Mn on W's site in free-standing monolayer 2H-WS2
functional: r2SCAN+rVV10
remark: a lower bound, as the guest's own compounds aren't counted; not checked against measurements
formation enthalpy of the neutral defect, ΔH_f(q = 0), W-rich, Mn chemical potential set by α-Mn: 1.98 eV
formation enthalpy of the neutral defect, ΔH_f(q = 0), S-rich, Mn chemical potential set by α-Mn: -0.57 eV

CH₃ substituting for Se in freestanding monolayer 2H-WSe₂
functional: HSE06
remark: the same atoms are lower as another defect; a lower bound, as the guest's own compounds aren't counted; not checked against measurements
neutral formation energy, W-rich, with C from graphite and H from H₂ gas: 2.19 eV
neutral formation energy, Se-rich, with C from graphite and H from H₂ gas: 3.16 eV